Computed values

- amorphous In-Zn-O with In:Zn = 1:2, O atom (bonded to 2 In and 2 Zn; 2.69 Å from the defect) at an O vacancy with two H 4.1 and 4.2 Å away (charge 0; as two H on metals; the missing O was bonded to 4 In; the metals nearest to the vacant site are In at 2.3 Å, In at 2.6 Å, In at 2.6 Å, In at 2.8 Å and Zn at 3.0 Å): r2SCAN (remark: not checked against measurements; a learned potential made the glass; with the core hole its sign may differ) O 1s binding energy shift without final-state effects, relative to the O average in the defect-free film -0.12 eV, initial-state O 1s core-level binding energy shift relative to the same atom in the defect-free structure 0.03 eV
- Ge(100)-(2×1):F with one F per dimer atom, etch step (*Ge)GeF3 + F2(g) → *GeF + GeF4(g) (F2 breaking the last Ge-Ge back bond; once the site has reacted with 2 F2), cell area 1.28 nm²: HSE06-D3(BJ)//r²SCAN+rVV10 (remark: its k-points omit Γ, so the gap may be too wide) calculated electronic gap of the starting thin slab model, counting surface states 1.83 eV, E$_{HOMO}$ − E$_{vac}$ of the slab before reaction -7.80 eV, vacuum-aligned LUMO level of the starting slab -5.98 eV
- pseudomorphic Al0.25Ga0.75N on GaN(0001), N atom (bonded to 1 H at 1.00 Å and 3 Ga at 1.95 to 1.96 Å; bonded to the added H; 3.8 Å into the GaN from the interface at the N face (000-1) of GaN) at interstitial H (charge +1; 2.8 Å into the GaN from the interface at the N face (000-1) of GaN) in a stack: HSE06 ΔSCF (remark: atoms' shifts narrowly missed their lab check; one small model of the interface; the alloy is an ordered stand-in) N 1s BE shift vs. the same atom without the defect 1.26 eV
- Cl-terminated Si(100)-(2×1), one Cl per dimer atom, etch step (*O)2(*SiCl)SiCl + Cl(g) → (*O)2SiCl2 + *SiCl• (Cl• breaking the Si-Si dimer bond; O inserted in two of its back bonds), 1.18 nm² supercell: rev-vdW-DF2//r²SCAN+rVV10 (remark: r2SCAN+rVV10 missed its lab check on barriers; a lower path may exist; semilocal DFT tends to lower or remove radicals' barriers) ΔE‡ relative to the adsorbed state 0.29 eV
- bare WC(0001), ending in W, ordered monolayer of the amine C12H27N (R-NH2 → RNH2*, R = dodecyl), Γ = 5.47 molecules nm⁻², 2/cell: rev-vdW-DF2 (remark: this kind of calculation missed its lab check; such tilts were far too large) tail tilt ⟨θ⟩ from the surface normal 25.5 °
- a single Bi adatom on monolayer WSe2: r²SCAN+rVV10 (remark: this method missed its lab check on metal adatoms) adatom adsorption energy, E$_{ads}$ = E(slab+atom) − E(slab) − E(atom) -0.290 eV
- fluorinated anatase TiO2(101), with 5.2 terminal F and 5.2 bridging F per nm², after adsorbing 6.9 HF per nm², removal of one surface atom as H2O(g), 1.16 nm² cell: r²SCAN+rVV10 (remark: not checked against measurements; a rebuilt layer, which a real surface needn't reach; an upper bound) lowest removal energy found among the sites, with any ligands supplied by the surface 1.29 eV
- 4H-SiC, C-Ti pair (C$_\text{i}$–Ti$_\text{Si}$), 4H polytype, charge -1, spin 1/2, on the quasi-cubic site of Si, about Cs symmetry, nucleus: Si with 4 C at 1.85 to 1.90 Å, 2.89 Å from the atom with the most spin, mean of 2 alike: PBEsol on HSE06 geometries (remark: the isotropic part lacks core polarization) A$_{iso}$(²⁹Si) -25.0 MHz, anisotropic part b of the silicon-29 hyperfine interaction (where A∥ = a + 2b) -0.80 MHz